## AgSbTe2 in P-3m1, neutral Te-on-Ag antisite (site 1 of 2), 36-atom cell
optB88-vdW results
near-Fermi-level density of states (DOS, window half-width ≈ 0.4 eV): 0.484 states/eV per atom

## NaTaN$_2$ in I-42d, neutral Ta self-interstitial (Ta$_{\mathrm{i}}$), 32-atom supercell, elemental reference states
r²SCAN+D3(BJ)-ATM results
ΔE$_f$: 4.10 eV

## Ga4PSb3 in R3m, Sn substituting for Ga (site 1 of 4), 1 in 16
SG4 results
near-Fermi-level density of states (DOS, window half-width ≈ 0.4 eV): 0.150 states/eV per atom

## NiCu$_2$Zn$_3$ in P-3m1, neutral Ni-on-Zn antisite (NiZn) (next to 5 Cu and 3 Ni), 36-atom supercell, elemental reference states
r²SCAN+rVV10 results
remark: doubtful
ΔE$_f$: 0.53 eV

## VMnRuCo(110) surface in F-43m, slab thickness = 8.2 Å
optB86b-vdW results
remark: doubtful
WF: 4.93 eV

## InAlP$_2$ in P-4m2, Pb substituting for In (PbIn), 25% Pb-doped
DFT-r2SCAN results
a-axis lattice constant: 4.034 Å
unit-cell edge length c: 5.770 Å
average bond length at the dopant site (4 nearest neighbors): 2.670 Å
change in average atomic volume: 2.449 %

## Ta4NbV3C8 in Pmm2, P substituting for C (site 4 of 6), 1 in 16
DFT-r2SCAN results
near-Fermi-level density of states (DOS, window half-width ≈ 0.4 eV): 0.395 states/eV per atom

## AgAs2CuSr2 in P-6m2, no. 187, neutral V_{As} center (next to 3 Cu), 24 atoms per supercell
r²SCAN+D4 results
remark: doubtful: the moment doesn't fit the electron count, so bands are partly filled on this k-mesh
net spin magnetization integrated over the cell: 0.534 μB
largest on-site spin moment: 0.026 μB

## Ni3AgAl4 in P4/mmm, (110) surface, 4.1 Å film
DFT-HSE06 results
remark: doubtful: it includes the strain energy of another functional's geometry
specific surface energy: 1.51 J/m2

## MgIr$_2$In(110) surface in Fm-3m, slab thickness = 8.9 Å
HISS results
calculated bandgap: 0.00 eV

## PtAu$_2$(0001) surface in P-3m1, slab thickness = 14.1 Å
DFT-r2SCAN results
calculated bandgap: 0.00 eV

## TaNbRh$_6$ in P4/mmm
MS1 results
average volume per atom: 14.3 Å³/atom

## AuZn$_5$(010) surface in P2$_1$/m, slab thickness = 12.0 Å
DFT-PBEsol results
specific surface energy: 1.07 J/m2

## LiV3O8 in P21/m, Ge substituting for V (5-fold site), 1 in 12
DFT (LDA) results
remark: doubtful
calculated largest gap near E$_F$: 1.360 eV

## Cs2NbCl4I2 in I4/mmm, (100) surface, 3.9 Å film
r²SCAN+SOC results
near-Fermi-level density of states (DOS, window half-width ≈ 0.2 eV): 1.282 states/eV per atom

## Cd$_3$Zn$_2$S$_3$Te$_2$(100) surface in I-4m2, slab thickness = 6.3 Å
DFT (LDA) results
remark: doubtful: it includes the strain energy of another functional's geometry
specific surface energy: 0.46 J/m2